{"formula": "ordered Mg0.2Cd0.8S", "sg": "I-4m2, No. 119", "xc": "WC", "conduction-band effective mass [m_0]": 0.15}
{"formula": "InAg2", "sg": "Pmmn, No. 59", "xc": "r²SCAN+rVV10", "electronic density of states near the Fermi level (within about 0.2 eV) [states/eV per atom]": 0.246}
{"formula": "CuAg", "sg": "P4/mmm, No. 123", "xc": "PET-OMAD-S (machine-learned potential)", "G_H [GPa]": 41.36, "isotropic Young's modulus in the Voigt–Reuss–Hill (VRH) scheme [GPa]": 112.3, "C11 [GPa]": 196.0, "C12 [GPa]": 85.62, "C13 [GPa]": 119.5, "C33 [GPa]": 142.6}
{"formula": "Zn2Si2PAs3", "sg": "C2, No. 5", "case": "(001)-plane biaxial strain: +1%", "xc": "DFT-PBEsol", "average volume per atom [Å³/atom]": 20.9}
{"formula": "Sc2ZnIn", "sg": "P4/mmm", "xc": "DFT-HSE06", "Debye temperature Θ_D from the average sound velocity [K]": 349.3}
{"formula": "KAgF6", "sg": "R-3m", "case": "at 3 GPa", "xc": "DFT-r2SCAN", "static ε_r": 4.7}
{"formula": "RuNi2Ag", "sg": "R-3m", "case": "on the lattice of CoNi2Ag", "xc": "DFT (LDA)", "electronic density of states near the Fermi level (within about 0.2 eV) [states/eV per atom]": 1.122}
{"formula": "TiScO", "sg": "P4/nmm, No. 129", "xc": "DFT-PBEsol", "electronic density of states near the Fermi level (within about 0.2 eV) [states/eV per atom]": 0.723}